Calculated properties

Within DFT (r2SCAN), Ca₂Hf₂Al₆C₇ (P3̄m1) is found to have a ρ_calc of 4.98 g/cm^3, a cohesive energy (E_coh) of 5.84 eV/atom and a total DOS at the Fermi energy of 0.091 per eV per atom.
ordered Cd₀.₂Zn₀.₈S (P3m1) was studied in r²SCAN+rVV10, where its K_0 equals 76 GPa.